First-principles data

compound	space group	case	method	remark	result
PbFeO3	Pm-3m	-	PBEsol	without LO-TO splitting	highest-frequency Γ mode without LO–TO splitting 475 cm-1
BeAg2SnTe3Se	P1	-	HSE06	-	theoretical band gap 1.22 eV
Sc4P3Se	Pm-3m	-	r2SCAN	without LO-TO splitting	highest-frequency Γ mode without LO–TO splitting 311 cm-1
AgZnGaS3	Cm	-	vdW-DF3-opt1	-	ΔH_f -0.67 eV per atom
Cd4SSe3	Pmmm	in the Sn4SSe3 lattice	HSE06	doubtful	theoretical smallest direct gap 0.553 eV
HfMoS4	Pm	-	LDA	-	V/N 18.1 A^3/atom
La2Sr2S3OCl2	Pm	-	r2SCAN	-	low-frequency dielectric constant 8.3
Ba4AsCl5	Immm	-	r²SCAN+D3(BJ)-ATM	without LO-TO splitting	highest-frequency Γ mode without LO–TO splitting 191 cm-1